Calculations on a Mn-for-Ga substitution (Mn_Ga) in β-Ga2O3 (octahedral Ga site, charge state +1, 3 unpaired electrons, no free-carrier scattering, 1×10²⁰ cm⁻³, direction-averaged) with PBEsol (partly with r²SCAN force constants) + T-matrix and Boltzmann transport (remark: the same calculation in r2SCAN missed its lab check on dopants that give free carriers; the defect's scattering is probably a little low; leaves out scattering by the defect's spin or reorientation) yield a lattice thermal conductivity at 200 K of 26.4 W/(m K), a lattice thermal conductivity at 400 K of 11.7 W/(m K) and a lattice thermal conductivity at 600 K of 7.65 W/(m K).
With r²SCAN + T-matrix and Boltzmann transport, we obtain for a H-for-Sb substitution (H_Sb) in zinc-blende AlSb (uncharged, H shifted off its lattice site, akin to an interstitial next to a vacancy, 1E20 defects per cm³) (remark: this method missed its lab check; rough, as an atom is too loosely held to be harmonic) a lattice thermal conductivity at 200 K of 14.0 W/(m K), a lattice thermal conductivity at 400 K of 9.64 W/(m K) and a lattice thermal conductivity at 600 K of 7.63 W/(m K).
Calculations on interstitial Cr (Cr_i) in β-SiC (defect conc. 1E20/cm3, q = +1, 5 unpaired e⁻, excl. free-carrier scattering) with r²SCAN + T-matrix and Boltzmann transport (remark: this method missed its lab check on dopants that give free carriers; the defect's scattering is probably a little low; leaves out scattering by the defect's spin or reorientation; may not be converged in the phonon mesh) yield a lattice thermal conductivity at 200 K of 325 W/(m K), a lattice thermal conductivity at 400 K of 173 W/(m K) and a lattice thermal conductivity at 600 K of 123 W/(m K).
With HSE06 (partly with r²SCAN force constants) + T-matrix and Boltzmann transport, we obtain for interstitial Fe (Fe_i) in cubic diamond (C) (+2 charge state, 1 × 10²⁰ defects per cm³, excluding phonon scattering by free carriers) (remark: the same calculation in r2SCAN missed its lab check on dopants that give free carriers; from a small supercell, whose images affect the defect strongly) a lattice thermal conductivity at 200 K of 441 W/(m K), a lattice thermal conductivity at 400 K of 318 W/(m K) and a lattice thermal conductivity at 600 K of 314 W/(m K).
With r²SCAN + T-matrix and Boltzmann transport, we obtain for a H-for-P substitution (H_P) in zinc-blende BP (defect charge -1, spin moment 1 μB, off-site H configuration, n_def = 1×10²⁰ cm⁻³, scattering by free carriers excluded) (remark: this method missed its lab check on dopants that give free carriers; leaves out scattering by the defect's spin or reorientation) a lattice thermal conductivity at 200 K of 249 W/(m K), a lattice thermal conductivity at 400 K of 126 W/(m K) and a lattice thermal conductivity at 600 K of 92.9 W/(m K).